Calculated properties

Compound	Space group	Theory	Result
Mn4OF8	Cc	HSE	calculated E_gap 2.83 eV
K4AtBr3	Cmmm	r2SCAN+rVV10	V/N 37.8 Å³/atom
Sr2ZnAl2	C2/m	r²SCAN	reflectance (λ = 450 nm) 53 %; reflectance (λ = 550 nm) 50 %; reflectance (λ = 633 nm) 54 %; reflectance (λ = 650 nm) 55 %
Y2Ga3Si2	C2/m	r²SCAN	bulk elastic modulus 82 GPa
Rb2K3NpO6	C2/m	r²SCAN	m*_h,b 6.1 m0; effective mass of holes at 11° to the bc-plane normal 7.0 m0; hole effective mass at 11 degrees from the crystallographic c direction 21 m0
Ta3Mn8Ga	P3m1	r²SCAN	formation enthalpy -0.06 eV per atom
ZrCuAg2	Pmm2	r²SCAN	real dielectric function ε_1(633 nm) -12; ε_2 at 633 nm 17
SrAu2Sn2	P4/nmm	r²SCAN	perceptual lightness L* 77; a* (CIELAB colour) 4; CIELAB yellow-blue coordinate b* 4; CIE 1976 a,b chroma 5